Computed values

Sb₂GaP₂As (space group P3m1), lattice fixed to that of In₂GaP₂As | HSE06+D3(BJ) | computed band gap: 0.00 eV
Nb₃Sb (space group Pm-3n), ε_biax = -1.2% in the (001) plane | AM05 (remark: doubtful) | density of states within about 0.2 eV of the Fermi energy: 0.451 states/eV per atom
PbSiCSn (space group R3m) | LAK (remark: doubtful: it includes the strain energy of another functional's geometry) | enthalpy of formation: 0.61 eV per atom
MgCd4Se2Te3 (space group I-4m2), +1.5% uniaxial strain along [110] | PBEsol | hole effective mass (harmonic mean over directions): 0.198 m₀ | ΔE vs. the undeformed cell: 0.535 meV atom⁻¹ | uniaxial tensile stress (negative in compression): 0.404 GPa
TaSnPt₂Te₈ (space group P2/m) | r2SCAN+D3(BJ) | mass density: 8.491 g/cm3 | average nearest-neighbor distance: 2.752 angstrom | lattice parameter along the a axis: 5.901 angstrom | lattice constant b: 8.193 angstrom | cell parameter along the c axis: 6.919 angstrom | β angle of the conventional unit cell: 90.07 deg
TaWMo₂ (space group Cmm2) | MACE-MPA-0 (machine-learned potential) | polycrystalline shear modulus in the Voigt-Reuss-Hill approximation: 117.3 GPa | VRH Young's modulus: 313.7 GPa | Poisson's ratio ν_H in the Hill approximation: 0.337 | longitudinal sound velocity v_l (polycrystalline): 5.822 km/s | isotropic aggregate V_S: 2.887 km/s | Θ_D (elastic): 379.6 K
In2PBi (space group R3m), -1.6% uniaxial strain along [11-20] | PBEsol | cell volume per atom: 31.1 Å^3/atom
InGaAlAs₃ (space group Cm), Cm site ordering, fraction of unlike pairs = 57% | LDA | mass density: 5.060 g/cm3 | average nearest-neighbor distance: 2.459 angstrom | lattice parameter along the a axis: 11.53 angstrom | lattice constant b: 8.143 angstrom | cell parameter along the c axis: 13.50 angstrom | β angle of the conventional unit cell: 115.3 deg